Computed values

With PET-OMAD-S (machine-learned potential), we obtain for tetragonal LuYIn6 (space group P4/mmm) (remark: without LO-TO splitting) a highest phonon wavenumber at q = 0 (without LO–TO splitting) of 160 1/cm.
With MACE-MPA-0 (machine-learned potential), we obtain for Ta4WCr3N4 (space group Amm2) (remark: without LO-TO splitting) a highest phonon wavenumber at q = 0 (without LO–TO splitting) of 487 1/cm.
With r2SCAN, we obtain for alpha-cristobalite germanium dioxide (remark: without LO-TO splitting) a highest phonon wavenumber at q = 0 (without LO–TO splitting) of 948 1/cm. In the lab, GeO2 (rutile, P42/mnm) shows a highest zone-centre phonon of 870 cm⁻¹ (B2g Raman).
Calculations on V2Pt3 (space group Immm) with PET-MAD-S 1.6 (machine-learned potential) (remark: without LO-TO splitting) yield a highest phonon wavenumber at q = 0 (without LO–TO splitting) of 243 1/cm.
Calculations on Ca3Sb2P (space group P-62m) with MACE-MPA-0 (machine-learned potential) (remark: without LO-TO splitting) yield a highest phonon wavenumber at q = 0 (without LO–TO splitting) of 213 1/cm.
With LDA, we obtain for YLuBi2 (space group P4/mmm) (remark: without LO-TO splitting) a highest phonon wavenumber at q = 0 (without LO–TO splitting) of 164 1/cm.
Calculations on TiNb2TaSi4 (space group Pmm2) with PET-OMAD-S (machine-learned potential) (remark: without LO-TO splitting) yield a highest phonon wavenumber at q = 0 (without LO–TO splitting) of 418 1/cm.
Calculations on monoclinic Ca2Bi2O7 (space group C2/m) with SevenNet-0 (machine-learned potential) (remark: without LO-TO splitting) yield a highest phonon wavenumber at q = 0 (without LO–TO splitting) of 631 1/cm.
Calculations on monoclinic ZrPtSn2S8 (space group C2/m) with PET-OMAD-S (machine-learned potential) (remark: without LO-TO splitting) yield a highest phonon wavenumber at q = 0 (without LO–TO splitting) of 322 1/cm.
Calculations on tetragonal Ni6AgAuZn4 (space group I4/mmm) with PBEsol (remark: without LO-TO splitting) yield a highest phonon wavenumber at q = 0 (without LO–TO splitting) of 267 1/cm.
Calculations on orthorhombic Al5N3PAs (space group Imm2) with PET-MAD-S 1.6 (machine-learned potential) (remark: without LO-TO splitting) yield a highest phonon wavenumber at q = 0 (without LO–TO splitting) of 678 1/cm.
Calculations on rhombohedral InGeTe3 (space group R-3) with PET-MAD-S 1.6+D3(BJ) (machine-learned potential) (remark: without LO-TO splitting) yield a highest phonon wavenumber at q = 0 (without LO–TO splitting) of 285 1/cm.
Calculations on GeSeS (space group P2/m) with MACE-MPA-0 (machine-learned potential) (remark: without LO-TO splitting) yield a highest phonon wavenumber at q = 0 (without LO–TO splitting) of 374 1/cm.
Calculations on Mn5Ga6 (space group Immm) with MACE-MPA-0 (machine-learned potential) (remark: without LO-TO splitting) yield a highest phonon wavenumber at q = 0 (without LO–TO splitting) of 216 1/cm.
With GFN1-xTB (tight binding), we obtain for orthorhombic Ti3C2N (space group Immm) (remark: without LO-TO splitting) a highest phonon wavenumber at q = 0 (without LO–TO splitting) of 561 1/cm.
With SevenNet-0 (machine-learned potential), we obtain for cubic Fe7Al (space group Fm-3m) (remark: without LO-TO splitting) a highest phonon wavenumber at q = 0 (without LO–TO splitting) of 269 1/cm.
Calculations on rhombohedral Ga4Al3As7 (space group R3) with GFN1-xTB (tight binding) (remark: without LO-TO splitting) yield a highest phonon wavenumber at q = 0 (without LO–TO splitting) of 334 1/cm.
Calculations on tetragonal Na5HCl4 (space group I4/mmm) with PBEsol (remark: without LO-TO splitting) yield a highest phonon wavenumber at q = 0 (without LO–TO splitting) of 716 1/cm.
With MACE-MPA-0 (machine-learned potential), we obtain for cubic SbRuO3 (space group Pm-3m) (remark: without LO-TO splitting) a highest phonon wavenumber at q = 0 (without LO–TO splitting) of 582 1/cm.
With PBEsol, we obtain for orthorhombic Co2NiCuAl4 (space group Amm2) (remark: without LO-TO splitting) a highest phonon wavenumber at q = 0 (without LO–TO splitting) of 382 1/cm.
Calculations on tetragonal Lu2PN2 (space group I4/mmm) with MACE-MPA-0 (machine-learned potential) (remark: without LO-TO splitting) yield a highest phonon wavenumber at q = 0 (without LO–TO splitting) of 531 1/cm.
With PBEsol, we obtain for Os3Pd4 (space group C2/m) (remark: without LO-TO splitting) a highest phonon wavenumber at q = 0 (without LO–TO splitting) of 237 1/cm.
Calculations on rhombohedral Hf2Al2C (space group R-3m) with PET-MAD-S 1.6 (machine-learned potential) (remark: without LO-TO splitting) yield a highest phonon wavenumber at q = 0 (without LO–TO splitting) of 612 1/cm.
With PBEsol, we obtain for Ca3Hg2As4 (space group C2/m) (remark: without LO-TO splitting) a highest phonon wavenumber at q = 0 (without LO–TO splitting) of 221 1/cm.
Calculations on triclinic TiSnSe4O12 (space group P-1) with MACE-MPA-0 (machine-learned potential) (remark: without LO-TO splitting) yield a highest phonon wavenumber at q = 0 (without LO–TO splitting) of 816 1/cm.
Calculations on monoclinic C10H12N2 (space group Cc) (at 1 GPa) with r²SCAN+D3(BJ) (remark: without LO-TO splitting) yield a highest phonon wavenumber at q = 0 (without LO–TO splitting) of 3196 1/cm.
With PET-OMAD-S+D3(BJ) (machine-learned potential), we obtain for monoclinic C20H8N2S4 (space group P2_1) (at 3 GPa) (remark: without LO-TO splitting) a highest phonon wavenumber at q = 0 (without LO–TO splitting) of 3173 1/cm.
Calculations on ScGaO3 (space group P63/mmc) (on the lattice of ScInO3) with PBEsol (remark: without LO-TO splitting) yield a highest phonon wavenumber at q = 0 (without LO–TO splitting) of 587 1/cm.
Calculations on orthorhombic Cu5Hg (space group Cmmm) with HSE06 (remark: without LO-TO splitting) yield a highest phonon wavenumber at q = 0 (without LO–TO splitting) of 197 1/cm.
With PET-MAD-S 1.6 (machine-learned potential), we obtain for orthorhombic TiNbRh6Pb4 (space group Cmmm) (remark: doubtful: it relaxed to a cell whose proportions differ from the given one's by over 8%; without LO-TO splitting) a highest phonon wavenumber at q = 0 (without LO–TO splitting) of 291 1/cm.
With SevenNet-0+D3(BJ) (machine-learned potential), we obtain for Ag2MnSO6 (space group R3) (remark: without LO-TO splitting) a highest phonon wavenumber at q = 0 (without LO–TO splitting) of 772 1/cm.
Calculations on VMoPd8 (space group P4/m) with PBEsol (remark: without LO-TO splitting) yield a highest phonon wavenumber at q = 0 (without LO–TO splitting) of 221 1/cm.